- gas-phase dissociative ionization e⁻ + ZnH(iPr) → ZnH⁺ + iPr + 2 e⁻: ωB97M-V//ωB97X-D3(BJ) (remark: not checked against measurements) thermochemical threshold at 0 K 10.46 eV
- gas-phase dipolar dissociation e⁻ + GaF3(C2H4) → GaF3⁻ + C2H4⁺ + e⁻: r2SCAN-D4//ωB97X-D3(BJ) (remark: not checked against measurements) thermochemical threshold at 0 K 8.99 eV
- the gas-phase ion-pair formation e⁻ + CF2ICF2I → CF2I⁺ + CF2I⁻ + e⁻, parent molecule: tetrafluoro-1,2-diiodoethane: B2GP-PLYP-D3(BJ)//ωB97X-D3(BJ) (remark: not checked against measurements) thermochemical threshold at 0 K 9.26 eV
- F⁻ production by DEA to gas-phase SiF3(NiPr2) with SiF2(NiPr2) as the neutral fragment: r2SCAN-D4//ωB97X-D3(BJ) (remark: not checked against measurements) thermochemical threshold at 0 K 3.54 eV